Calculated properties

PBE+D3(BJ) predicts that SiSSe (#156) (keeping the GeSSe lattice) has a bulk modulus B of 30 GPa.